Relaxed structures from a DFT study of Cl on O's site next to Zn on Ga's site in Ga2O3 (C2/m); on the Ga site with 4 O at a mean 1.84 Å and the O site with 3 Ga at a mean 1.91 Å

They can include metastable forms, forms that only their symmetry keeps from distorting, and reference structures, such as a clean host or a free molecule. Many lattices were held, and may come from another functional. Learned potentials proposed many of the starting structures, and made any amorphous part.

A supercell with the defect (1 Cl, 67 Ga, 101 O and 1 Zn atoms, charge +1, net moment 1 μB), relaxed in HSE06:
170
Lattice="-3.3507 -4.5598 -11.2842 -1.3888 -12.1593 5.641 -10.8679 6.0797 -5.6454" pbc="T T T"
Ga -13.511 1.518 -15.268
O -13.077 -4.559 -13.489
O -13.093 -1.512 -13.496
O -13.084 1.513 -13.489
Ga -10.216 -3.017 -12.924
Ga -10.184 -0.004 -12.942
O -9.197 -1.527 -12.639
O -9.247 -4.562 -12.45
Ga -13.444 -3.024 -12.354
Ga -13.434 -6.081 -12.338
Ga -13.426 0.002 -12.33
O -11.545 -6.065 -11.652
O -5.321 -4.528 -11.674
O -11.573 -3.018 -11.663
O -11.525 -0.005 -11.648
O -7.314 -6.073 -11.08
O -13.573 -7.589 -10.921
O -13.623 -4.559 -10.928
O -7.408 -3.046 -10.921
O -13.587 -1.514 -10.92
Ga -11.798 -4.546 -10.276
Ga -5.508 -3.035 -10.251
Ga -11.681 -10.656 -10.233
Ga -11.733 -7.645 -10.219
Zn -8.961 -6.184 -10.192
Ga -5.527 -6.084 -10.249
O -9.795 -4.447 -10.18
Ga -11.687 -1.51 -10.247
Ga -11.693 1.517 -10.243
O -9.889 -7.75 -9.928
O -3.626 -6.078 -9.937
O -9.764 -1.514 -9.907
O -9.785 1.518 -9.911
Ga -8.783 -9.147 -9.603
Ga -8.711 -2.987 -9.62
Ga -8.788 0.013 -9.622
O -12.033 -12.176 -9.071
O -12.099 -9.161 -9.063
O -5.839 -7.609 -9.094
O -11.98 -6.057 -9.096
O -5.828 -4.543 -9.097
O -12.002 -3.046 -9.09
O -5.899 -1.527 -9.08
O -12.031 -0.004 -9.081
O -12.014 3.042 -9.091
Cl -8.056 -6.064 -8.072
O -8.318 -12.201 -7.85
O -8.309 0.019 -7.854
O -8.333 -9.162 -7.815
O -8.355 -3.022 -7.834
Ga -5.459 -10.646 -7.305
Ga -11.571 -9.138 -7.313
Ga -5.453 -7.604 -7.301
Ga -11.548 -6.083 -7.317
Ga -5.432 -4.542 -7.305
Ga -11.568 -3.031 -7.311
Ga -5.437 -1.512 -7.309
Ga -11.575 0.002 -7.307
Ga -11.54 3.032 -7.322
O -10.543 -4.555 -7.078
O -4.463 -12.162 -7.019
O -10.577 -10.651 -7.007
O -4.476 -9.126 -7.004
O -10.565 -7.612 -7.026
O -4.479 -6.078 -6.995
O -4.446 -3.026 -7.007
O -10.58 -1.515 -7.014
O -10.563 1.508 -7.031
O -10.55 4.549 -7.041
Ga -8.668 -13.704 -6.685
Ga -8.664 -10.701 -6.693
Ga -2.529 -3.036 -6.705
Ga -8.67 -1.468 -6.694
Ga -8.665 1.529 -6.678
Ga -8.717 -7.753 -6.543
Ga -8.714 -4.424 -6.526
O -6.773 -13.687 -6.012
O -6.787 -10.653 -5.993
O -12.903 -9.122 -6.014
O -6.796 -7.623 -5.981
O -12.884 -6.074 -6.027
O -6.783 -4.523 -5.985
O -6.781 -1.518 -6.008
O -6.773 1.515 -5.992
O -8.836 -12.173 -5.278
O -8.841 -6.071 -5.302
O -2.706 -4.558 -5.281
O -2.686 -1.511 -5.306
O -8.83 0.001 -5.279
O -8.824 3.024 -5.269
O -8.845 -9.159 -5.222
O -8.841 -2.996 -5.234
Ga -6.948 -12.166 -4.591
Ga -6.935 -9.131 -4.56
Ga -13.063 -7.603 -4.611
Ga -6.936 -6.075 -4.573
Ga -6.913 -3.027 -4.578
Ga -6.938 0.011 -4.614
Ga -6.942 3.034 -4.582
O -5.001 -15.192 -4.281
O -5.043 -12.165 -4.266
O -5.039 -9.109 -4.255
O -11.147 -7.602 -4.293
O -5.038 -6.076 -4.263
O -11.14 -4.557 -4.311
O -5.021 -3.038 -4.273
O -11.17 -1.513 -4.269
O -11.154 1.51 -4.282
O -5.042 -0.003 -4.25
Ga -4.04 -13.672 -3.979
Ga -4.082 -10.638 -3.969
Ga -4.045 -7.592 -3.97
Ga -10.177 -6.082 -3.975
Ga -4.04 -4.562 -3.986
Ga -4.031 -1.518 -4.034
Ga -10.173 0 -3.981
Ga -10.181 3.036 -3.99
Ga -10.201 -9.129 -3.939
Ga -10.202 -3.026 -3.948
O -7.279 -10.648 -3.423
O -7.296 -7.591 -3.426
O -7.277 -4.545 -3.423
O -7.273 -1.497 -3.441
O -7.268 1.499 -3.414
O -3.565 -1.506 -2.279
O -3.568 -13.669 -2.214
O -3.582 -10.634 -2.211
O -9.699 -9.121 -2.19
O -3.584 -7.593 -2.2
O -9.708 -6.087 -2.216
O -3.59 -4.561 -2.212
O -9.7 -3.033 -2.199
O -3.623 1.497 -2.209
Ga -6.827 -7.592 -1.653
Ga -6.888 -1.531 -1.677
Ga -6.823 -10.637 -1.65
Ga -6.819 -4.546 -1.639
O -5.835 -12.157 -1.361
O -5.839 -9.115 -1.373
O -5.839 -6.071 -1.363
O -11.937 -4.548 -1.402
O -5.837 -3.005 -1.358
Ga -3.916 -12.156 -1.059
Ga -10.043 -4.571 -1.055
Ga -3.87 -3.026 -1.097
Ga -3.82 -0.023 -1.074
Ga -3.927 -9.114 -1.05
Ga -10.042 -7.6 -1.036
Ga -3.932 -6.072 -1.034
O -2.031 -9.127 -0.371
O -8.162 -7.608 -0.354
O -2.042 -6.086 -0.363
O -8.189 -4.587 -0.377
O -2 -3.072 -0.387
O -4.087 -10.646 0.358
O -4.092 -7.611 0.364
O -10.22 -6.094 0.353
O -4.094 -4.555 0.372
Ga -2.196 -10.641 1.032
Ga -2.199 -4.566 1.036
Ga -2.212 -7.598 1.05
O -6.422 -9.136 1.372
O -6.425 -6.111 1.393
Ga -5.429 -10.648 1.646
Ga -5.432 -7.621 1.66
O -2.515 -12.158 2.188
O -2.537 -9.131 2.198
O -2.557 -6.083 2.206
Ga -2.032 -12.161 3.956
Ga -2.09 -9.126 3.974
